Computed values

Crystal & Symmetry & System & Method & Electron affinity [eV] \\
\hline
Tl$_2$PdClBr$_3$(010) slab & Amm2, no. 38 & slab thickness = 20.2 Å & HSE06 & 3.6 \\
Hg$_2$ZnTe$_3$(100) slab & I$\bar{4}$m2, no. 119 & slab thickness = 4.5 Å & r2SCAN & 3.6 \\
SrIn$_2$I$_4$(100) slab & C2/m, no. 12 & slab thickness = 6.1 Å & r2SCAN & 3.1 \\
FrTlCl$_3$ & - & (110) slab, ca. 8 Å thick, outermost chlorine exchanged for fluorine & r2SCAN & 3.6 \\
Ag$_2$CrGaF$_8$(010) slab & Cmmm, no. 65 & slab thickness = 3.8 Å & HSE06 & 3.9 \\
PtGeS(100) slab & Pca2$_1$, no. 29 & slab thickness = 8.8 Å & LDA & 5.0 \\
Pb2STe & C2/m & (001) surface, 14.3 Å film & LDA & 3.9 \\
Ca$_2$PN$_3$(001) slab & Cmce, no. 64 & slab thickness = 16.8 Å & HSE06 & 1.2 \\